Ba$_2$YCu$_5$S$_6$ (No. 12), conduction electrons by r2SCAN+SOC (remark: The undoped crystal's own electrons and holes change the coefficient by 10 μV/K or more up to 10¹⁸ per cm³ at 900 K, and the second set's often at heavier doping and lower temperature too. Those values hang on the gap, and on giving electrons and holes the same relaxation time. r2SCAN usually makes a gap too narrow. HSE06 gives these bands a gap of 1.83 eV) -> thermopower at room temperature for a doping level of 1e+18 cm⁻³ -519 μV K⁻¹, thermopower at room temperature for a doping level of 1e+19 cm⁻³ -321 μV K⁻¹, thermopower at room temperature for a doping level of 1e+20 cm⁻³ -127 μV K⁻¹, thermopower at room temperature for a doping level of 1e+21 cm⁻³ -36 μV K⁻¹